Calculated properties

1. PdTiMoSe₆, nanosheet, isotropic in-plane strain of +1.2%: DFT (PBE) density of states within about 0.2 eV of the Fermi level 0.246 states/eV per atom, energy relative to the unstrained cell 2.419 meV/atom, mean in-plane stress, positive in tension 0.925 N/m
2. MgPb (space group #51), +1.5% (001) biaxial strain: r2SCAN meta-GGA (remark: doubtful) density of states within about 0.2 eV of the Fermi level 0.387 states/eV per atom, energy relative to the unstrained cell 3.017 meV/atom
3. ZrSeTe, nanosheet: DFT (PBE) density of states within about 0.2 eV of the Fermi level 0.271 states/eV per atom
4. ordered W₀.₅Mo₀.₅N (space group #164): PW91 density of states within about 0.2 eV of the Fermi level 0.435 states/eV per atom, mean Fermi velocity 7.375 10⁵ m/s
5. HfVW (space group Imma): revPBE density of states within about 0.2 eV of the Fermi level 1.261 states/eV per atom
6. TaMoSe₂Te₂ (space group #187): r2SCAN meta-GGA density of states within about 0.2 eV of the Fermi level 0.532 states/eV per atom
7. NiLiSe₂S₂ (space group #10): DFT (PBE) density of states within about 0.2 eV of the Fermi level 0.585 states/eV per atom
8. ZrSe₂ (space group #194): GFN1-xTB (tight binding) (remark: doubtful: it relaxed to a cell whose proportions differ from the given one's by over 8%) density of states within about 0.2 eV of the Fermi level 0.356 states/eV per atom, energy relative to the Pca21 structure 201.6 meV/atom
9. RuCo₂NiSi₄ (space group #166), uniaxial strain ε = -1.2% along [11-20]: DFT (PBE) density of states within about 0.2 eV of the Fermi level 0.388 states/eV per atom, energy relative to the unstrained cell 0.839 meV/atom, uniaxial stress, positive in tension -1.918 GPa
10. FeBr₂, nanosheet, same cell size and shape as CuBr₂: optB88-vdW (remark: doubtful) density of states within about 0.2 eV of the Fermi level 1.003 states/eV per atom
11. SnGeN2 (space group I-42d): rSCAN (remark: doubtful) density of states within about 0.2 eV of the Fermi level 0.024 states/eV per atom
12. ZrNiGe₂Si₂ (space group #5): DFT-LDA density of states within about 0.2 eV of the Fermi level 0.505 states/eV per atom